Calculations on GeO₈SiSn₂ (#44) with DFT (LDA) yield a computed direct band gap of 1.649 eV.